{"compound": "tetragonal SbSe4Sr3", "space_group": "I4/mmm", "method": "r²SCAN+rVV10", "hyperbolic spectral bandwidth Δ(ħω) [eV]": 1.82, "average interband ε₂ between 800 and 2500 nm": 0.33}
{"compound": "tetragonal disilver chromate", "space_group": "I-42m", "method": "r²SCAN", "enthalpy of formation [eV per atom]": -1.12, "experimental value": "Ag2CrO4 (Pnma): formation enthalpy -731.74 kJ/mol (298 K)"}
{"compound": "SrAu2Al5", "space_group": "Immm", "method": "r²SCAN", "perceptual lightness L*": 81, "CIELAB a*": -2, "b* value": -5, "chroma C*": 5}
{"compound": "tetragonal GaLa2Mg", "space_group": "P4/mmm", "method": "r²SCAN", "volume-normalized absorption cross section of a small nanosphere in water (400–700 nm) [μm²/μm³]": 16, "volume-normalized absorption cross section of a small nanosphere in water (700–1350 nm) [μm²/μm³]": 3.8}
{"compound": "monoclinic N2SeTe2Y4", "space_group": "C2/m", "method": "r²SCAN", "hydrostatic bulk modulus [GPa]": 43.3}
{"compound": "rhombohedral Ba3GdLuS6", "space_group": "R-3c", "method": "r²SCAN+rVV10", "mean atomic volume [Å^3/atom]": 27.1}
{"compound": "monoclinic As2GeSr", "space_group": "C2/c", "method": "r²SCAN+rVV10 shifted to the HSE06 gap", "index of refraction at 589 nm for light polarized perpendicular to the ab-plane": 3.63, "real part of the refractive index for E ∥ b at 589 nm": 4.05, "refractive index along the a axis at 589 nm": 4.05}
{"compound": "K3Ca2RhO6", "space_group": "C2/m", "method": "r²SCAN", "hole effective mass along [010] [m_0]": 4.7, "effective mass of holes at 4° to the a-axis [m_0]": 9.7}
{"compound": "triclinic C10H13ClN4O3", "space_group": "P-1", "method": "r²SCAN+SOC", "r2SCAN band gap with spin-orbit coupling [eV]": 4.07}
{"compound": "tetragonal AgNiPt6", "space_group": "P4/mmm", "method": "r²SCAN", "magnitude of the Ni spin magnetic moment with spin-orbit coupling [Bohr magnetons]": 1.06}
{"compound": "monoclinic dibarium trisilicate", "space_group": "P21", "method": "r²SCAN", "average electron effective mass [m_0]": 0.48}
{"compound": "hexagonal LaSe2Tl", "space_group": "P63/mmc", "method": "r²SCAN+rVV10 shifted to the HSE06 gap", "calculated energy difference ΔE (absorption onset minus band gap) [eV]": 0.88, "photon energy at which the direct absorption coefficient reaches 10 μm⁻¹ [eV]": 3.54, "direct optical absorption coefficient α at λ = 589 nm [per μm]": 0.00, "photovoltaic efficiency limit of a 0.5 μm film from direct optical transitions [%]": 2.8}